DFT results

DFT-r2SCAN gives the W-Rh-Pt compound WRhPt (Imm2) an interband part of Im ε(ω) at a photon energy of 3 eV of 36 and an interband part of Im ε(ω) at a photon energy of 5 eV of 9.5.